[r2SCAN] Zr2CuIn (I4/mmm): electric field gradient V_zz at Cu = 0.14 ×10²¹ V/m², asymmetry parameter of the electric field gradient at Cu = 0.00, magnitude of e²qQ/h at the Cu site = 0.745 MHz, highest Cu NQR frequency = 0.373 MHz, electric field gradient V_zz at In = 0.79 ×10²¹ V/m², asymmetry parameter of the electric field gradient at In = 0.00
[r2SCAN] AlAu3Cu (C2/m, no. 12): electric field gradient V_zz at Cu = -1.70 ×10²¹ V/m², asymmetry parameter of the electric field gradient at Cu = 0.19, magnitude of e²qQ/h at the Cu site = 9.07 MHz, highest Cu NQR frequency = 4.56 MHz, electric field gradient V_zz at Al = 2.12 ×10²¹ V/m², asymmetry parameter of the electric field gradient at Al = 0.31
[r2SCAN] CaV2O6 (C222): B/G ratio = 2.49, longitudinal wave speed c_L = 4.98 km s⁻¹, transverse sound velocity = 2.55 km s⁻¹, mean sound velocity v_m = 2.85 km s⁻¹, Debye temp. = 356 K, κ_L,min = 0.98 W m⁻¹ K⁻¹
[r²SCAN+U] KSrFeF6 (P312): E_above_hull = 82 meV atom⁻¹, ρ_calc = 3.32 g/cm3
[r2SCAN] BaIn2Si2 (Cmcm): real part of the dielectric constant at a wavelength of 633 nm = 17, imaginary part of the relative permittivity at 633 nm = 22
[r2SCAN] Fe3W (P4/mmm, no. 123): electric field gradient V_zz at W = 8.88 ×10²¹ V/m², asymmetry parameter of the electric field gradient at W = 0.00
[r2SCAN] MnAg2GeS4 (I-42m, no. 121): magnetic moment per atom = 0.0 Bohr magnetons per atom
[r²SCAN+U] VCaP2O7 (P-1, no. 2): shear modulus G = 48.8 GPa, Young's modulus = 122 GPa, Poisson coefficient = 0.25, ρ_calc = 3.43 g/cm3, bulk modulus B = 75.7 GPa, universal elastic anisotropy index = 1.1
[r2SCAN] Ni5Cu7 (Cmmm): formation energy = 0.0 eV/atom
[r2SCAN] PdIrCa (Imma, no. 74): shear modulus G = 61.4 GPa, Young's modulus = 161 GPa, Poisson coefficient = 0.31, ρ_calc = 10.3 g/cm3, bulk modulus B = 138 GPa, universal elastic anisotropy index = 0.34
[r²SCAN+rVV10 shifted to the HSE06 gap] SmNdRb2S4 (P2/m, no. 10): n(589 nm, E ⊥ ab) = 2.18, index of refraction along b at a wavelength of 589 nm = 2.31, refractive index at 589 nm for light polarized along a = 2.31
[r²SCAN+SOC] bismuth zinc oxyborate (Pba2, no. 32): valence-band spin-splitting energy = 7 meV, spin-splitting coefficient α_VB = 0.08 eV Å, conduction-band spin splitting Δ_c = 23 meV, conduction band spin splitting parameter α_c = 0.47 eV Å